According to DFT-r2SCAN, ZrGeSi2O8 [P3] (at 4 GPa) has an effective mass of electrons of 0.60 m₀.